Simulation summary

r²SCAN+rVV10 gives Sn2Ge3SeTe4 in R3m (-2.4% biaxial strain in the (11-20) plane) a lattice strain perpendicular to the (112̄0) planes of 1.170 %.

hybrid DFT (HSE06) gives SrVF₆ in #166 (biaxially strained by -1% in the (112̄0) plane) a lattice strain perpendicular to the (112̄0) planes of 1.700 %.

DFT (r2SCAN) predicts that PbSi₂CGe₂ in #156 (biaxially strained by +3% in the (112̄0) plane) has a lattice strain perpendicular to the (112̄0) planes of -1.159 %.

DFT (r2SCAN) predicts that B2PSb in R3m (+1.5% biaxial strain in the (11-20) plane) has a lattice strain perpendicular to the (112̄0) planes of -0.428 %.

DFT (r2SCAN) predicts that rhombohedral BaBiO₃ in #148 (biaxially strained by +0.75% in the (112̄0) plane) (remark: doubtful: the cells may differ in a second way, such as a distortion that only some of them made, so their differences needn't come from the stated change) has a lattice strain perpendicular to the (112̄0) planes of -1.198 %.

DFT (PBEsol) predicts that Co3N in P6322 (-0.75% biaxial strain in the (11-20) plane) has a lattice strain perpendicular to the (112̄0) planes of 0.759 %.

DFT (r2SCAN) gives Hf₂InN in #194 (biaxially strained by +1% in the (112̄0) plane) a lattice strain perpendicular to the (112̄0) planes of -0.591 %.

DFT (r2SCAN) predicts that HfPt₂Ga in #194 (biaxially strained by +0.75% in the (112̄0) plane) has a lattice strain perpendicular to the (112̄0) planes of -0.731 %.

DFT (r2SCAN) gives MgTlBiCl₆ in #149 (biaxially strained by -1.2% in the (112̄0) plane) a lattice strain perpendicular to the (112̄0) planes of 1.257 %.

hybrid DFT (HSE06) gives HgMg₃Se₃Te in #156 (biaxially strained by -1.2% in the (112̄0) plane) a lattice strain perpendicular to the (112̄0) planes of 1.258 %.

DFT (r2SCAN) gives Al3PAsSb in P3m1 (+1.6% biaxial strain in the (11-20) plane) a lattice strain perpendicular to the (112̄0) planes of -0.862 %.

DFT (r2SCAN) predicts that rhombohedral BaTiO₃ (biaxially strained by -1.6% in the (112̄0) plane) has a lattice strain perpendicular to the (112̄0) planes of 0.720 %.

DFT (r2SCAN) gives B4 MgSe (biaxially strained by +0.75% in the (112̄0) plane) a lattice strain perpendicular to the (112̄0) planes of -0.735 %.

DFT (r2SCAN) predicts that ScAlN2 in P3m1 (-1% biaxial strain in the (11-20) plane) has a lattice strain perpendicular to the (112̄0) planes of 0.960 %.

DFT (r2SCAN) gives Al₆P₂AsSb₃ in #156 (biaxially strained by -1.5% in the (112̄0) plane) a lattice strain perpendicular to the (112̄0) planes of 1.007 %.

hybrid DFT (HSE06) gives LiRuF6 in P312 (+3% biaxial strain in the (11-20) plane) a lattice strain perpendicular to the (112̄0) planes of -1.544 %.

DFT (r2SCAN) predicts that CdHg₄SeTe₄ in #160 (biaxially strained by +4.5% in the (112̄0) plane) has a lattice strain perpendicular to the (112̄0) planes of -3.722 %.

DFT (r2SCAN) predicts that CuZnAs in P63mc (+2.4% biaxial strain in the (11-20) plane) has a lattice strain perpendicular to the (112̄0) planes of -1.930 %.

DFT (r2SCAN) gives wurtzite CdTe (biaxially strained by +1.5% in the (112̄0) plane) a lattice strain perpendicular to the (112̄0) planes of -1.421 %.

DFT (r2SCAN) gives B₇P₂As₃Sb₂ in #160 (biaxially strained by +1.2% in the (112̄0) plane) a lattice strain perpendicular to the (112̄0) planes of -0.317 %.

DFT (r2SCAN) gives Cu₃Sn in #194 (biaxially strained by -1.5% in the (112̄0) plane) a lattice strain perpendicular to the (112̄0) planes of 1.998 %.

DFT (r2SCAN) predicts that Ga4P3As in P3m1 (-0.5% biaxial strain in the (11-20) plane) has a lattice strain perpendicular to the (112̄0) planes of 0.266 %.